hydrogen (P6_3/mmc), at 2 GPa
functional: sX-LDA
remark: without LO-TO splitting
highest phonon wavenumber at q = 0 (without LO–TO splitting): 4492 cm-1

MgYAlGe2 (P3m1)
functional: WC
average DOS within approximately ±0.2 eV of the Fermi level: 0.173 states/eV per atom

HfTaPt10 (C2/m)
functional: HSE12s
calculated VBM–CBM gap: 0.00 eV

SrHN (I4mm)
functional: OFR2
directionally averaged hole effective mass (harmonic mean): 0.848 m_e

NiSi2P3 (Imm2), +3% uniaxial strain along [100]
functional: HSE06
calculated VBM–CBM gap: 0.00 eV

KGaSn (P6_3/mmc)
functional: HSE06
V/N: 33.6 Å³/atom

Ti4C2SSe (P-6m2)
functional: MACE-MPA-0 (machine-learned potential)
remark: without LO-TO splitting
highest phonon wavenumber at q = 0 (without LO–TO splitting): 472 cm-1

CeAu2Cd (Fm-3m)
functional: PBEsol
ΔE_f: -0.55 eV/atom

Zr3VO (Pm-3m)
functional: HSE06
ν_VRH: 0.269
longitudinal sound velocity v_l (polycrystalline): 6.420 km/s
transverse elastic wave velocity in the polycrystal: 3.610 km/s
Debye temperature Θ_D from the average sound velocity: 463.3 K

ZnBe4S2Se3 (Imm2)
functional: PBEsol
remark: without LO-TO splitting
highest phonon wavenumber at q = 0 (without LO–TO splitting): 606 cm-1

Ag2In2Sb (P-3m1)
functional: r2SCAN
frequency of the lowest Γ-point optical mode (negative values denote imaginary frequencies): 53.38 cm-1

Sn2Te3 (R-3m)
functional: LDA
calculated VBM–CBM gap: 0.00 eV

zinc-blende CdSe (F-43m), -1.5% uniaxial strain along [110]
functional: optB86b-vdW
frequency of the lowest Γ-point optical mode (negative values denote imaginary frequencies): 163.2 cm-1

SrPb2Bi (P4/mmm), +0.8% biaxial strain in the (110) plane
functional: vdW-DF-C09
remark: doubtful: the differences between the cells may be largely numerical noise or rounding; without LO-TO splitting
highest phonon wavenumber at q = 0 (without LO–TO splitting): 132 cm-1

arsenopyrite (iron arsenic sulfide), at 1.5 GPa
functional: HSE06
calculated VBM–CBM gap: 1.45 eV
experiment: FeAsS (P21/c) at ambient pressure: band gap 0.78 eV

LaZnGe3 (I-4m2)
functional: MACE-MPA-0 (machine-learned potential)
remark: doubtful: it relaxed to a cell whose proportions differ from the given one's by over 8%; without LO-TO splitting
highest phonon wavenumber at q = 0 (without LO–TO splitting): 145 cm-1